non-crystalline TeO$_{2}$, reaction Te-O + H2O → Te-OH + H-O of one molecule with one Te-O bond, one typical bond, r = 2.13 Å, θ(Te–O–Te) = 132°, nearest neighbors of attacked Te: 4 O, of leaving O: 2 Te by PBE0-D3(BJ) on r2SCAN+rVV10 geometries (remark: a learned potential made the glass) => theoretical band gap E$_{g}$ at Γ of the pristine host (no molecule present) 4.68 eV, theoretical E$_{g}$(Γ) of the cell in the reactant complex 4.61 eV, theoretical E$_{g}$(Γ) at the transition state 4.62 eV, theoretical E$_{g}$ (supercell, Γ, product state) 4.51 eV
Ni$_{2}$Si in Pnma, No. 62, self-supporting film (orientation (010), thickness 0.74 nm), 4 atomic layers thick, [001] transport direction, T = 300 K by PBEsol on rescaled r2SCAN geometries (remark: not checked against measurements) => Sharvin conductance per unit width with E$_{F}$ shifted by -0.2 eV 4.69 G₀/nm, Sharvin conductance per unit width with E$_{F}$ shifted by -0.1 eV 4.77 G₀/nm, Sharvin conductance per unit width with E$_{F}$ shifted by +0.1 eV 6.77 G₀/nm, Sharvin conductance per unit width with E$_{F}$ shifted by +0.2 eV 6.96 G₀/nm
joint attack of aqueous HF and H$_{3}$O⁺ on cluster-modeled low-k organosilicate (Si(OSiH$_{3}$)$_{2}$(OH)-CH$_{3}$) with Si-C bond rupture, extra explicit H2O: 3, etchant: 1 mol/L, preassociated, mechanism: associative by r2SCAN-D4/SMD//B3LYP-D4 (remark: this method missed its lab check) => largest free energy barrier at 25 °C measured from the reactants or any preceding minimum 152.4 kJ mol⁻¹, log10 k (Eyring, per bond, k in s⁻¹, 25 °C, 1 M preassociated etchant) -13.9
CH$_{3}$NH$_{2}$(ads) → CH$_{2}$NH$_{2}$(ads) + H(ads) on Si-terminated Mo$_{5}$Si$_{3}$(110) by r2SCAN+rVV10//rev-vdW-DF2 (remark: not checked against measurements) => reaction energy with each species adsorbed separately -0.18 eV
otherwise unpassivated Si(001)-2×1 surface, band of the Si-Cl stretch of Cl bonded to Si (one mode per cell) at the reacting site before the step Cl* + H* → HCl(g) (at the two atoms of one dimer (Si-Cl and C-H)), cell covering 2.4 square nanometres by rev-vdW-DF2 => mean length of the bonds involved in the stretch 2.093 Å
neutral hydrolysis in water of the Hf–O bond in the Hf silicate cluster model Hf(OSiH$_{3}$)$_{2}$(OH)–OSiH$_{3}$, 3 extra explicit H2O, pure water, hydrolysis reaction by PBE0-D3(BJ)/SMD//B3LYP-D4 (remark: this method missed its lab check; includes the metal's uptake of water; the metal may hold too few waters; forms with a further bridge, which can be much lower, were left out) => free energy of the pre-reaction complex with respect to the isolated reactants at 25 °C -31.0 kJ mol⁻¹, Gibbs energy of the activated complex for hafnium–oxygen bond rupture minus that of the isolated reactants at 25 °C 19.0 kJ mol⁻¹, ΔG(separated reactants → product complex) at 25 °C -13.9 kJ mol⁻¹
monoclinic ZrO$_{2}$, silicon–magnesium complex (Si$_{\mathrm{Zr}}$–Mg$_{\mathrm{Zr}}$), charge -1, spin 1/2, about C1 symmetry, nucleus: Zr with 7 O at 2.04 to 2.30 Å, 2.15 Å from the atom with the most spin by HSE06 hybrid DFT (remark: this charge is never the stable one; the isotropic part lacks core polarization) => Zr-91 spin-dipolar hyperfine constant A$_{dip}$ (A∥ = A$_{iso}$ + 2A_dip) -0.57 MHz
GaInZnO$_{4}$ in R3m, No. 160, zirconium replacing gallium (Zr$_{\mathrm{Ga}}$), ordered host, 1×10²⁰ defects per cm³ in charge state +1, excluding free-carrier scattering by r2SCAN + T-matrix and Boltzmann transport (remark: this method missed its lab check on dopants that give free carriers; the defect's scattering is probably a little low; the real, disordered material conducts heat much less well) => c-axis lattice thermal conductivity κ$_{L}$ at room temperature 16.7 W m⁻¹ K⁻¹
2H-AlN, silicon–carbon complex (Si$_{\mathrm{Al}}$–C$_{\mathrm{N}}$), q = +1, point group Cs by r2SCAN meta-GGA => carbon–silicon bond distance in the defect center 1.823 Å, average distance between the defect Si atom and 3 neighboring N atoms 1.784 Å, net integrated spin magnetization 1 μ_B
hydroxylated monoclinic HfO2(-111), with 2.3 terminal OH, 2.3 bridging OH and 2.3 H2O per nm², surface Hf atom (bonded to 7 O; 2.0 Å below the adsorbate-free surface's top heavy atom) beside intact adsorbed Hf(NMe2)4, coverage 0.76 per nm² by r2SCAN ΔSCF on r2SCAN+rVV10 geometries (remark: its lab check passed, but had no case like this; its calibration, in a metal, may not carry over; at best metastable, as a reacted form is lower; a bond of the surface opens; less sure for a transition metal in a compound) => E$_{B}$(Hf 4f7/2) (adsorbate-free surface E$_{vac}$ = 0, calibrated to one experimental line) 21.08 eV
orthorhombic YF$_{3}$, argon interstitial (Ar$_{\mathrm{i}}$) by HSE06 hybrid DFT (remark: the carriers may be the host's own; a lower state may be missing; a charge may not be stable; the host's gap may be too narrow; this method missed its lab check) => (0/2-) level relative to the valence band maximum 9.05 eV, (0/2-) level's depth below the conduction band minimum 1.18 eV, (2-/4-) level relative to the valence band maximum 9.75 eV, (2-/4-) level's depth below the conduction band minimum 0.47 eV
Ta(NtBu)(NEt2)3 adsorbed on fluorinated β-Ga2O3(010), with 2.9 terminal F and 8.7 bridging F per nm², molecularly adsorbed at 0.49 per nm² by r2SCAN+rVV10 (remark: the surface is metastable, as it has a lower form) => d$_{min}$(Ta_ads-F_surf) 2.19 Å, d$_{min}$(N_ads-Ga_surf) 2.06 Å, maximum adsorption-induced Ta–N bond length change 0.213 Å, maximum adsorption-induced C–N bond length change 0.064 Å, maximum adsorption-induced C–H bond length change -0.018 Å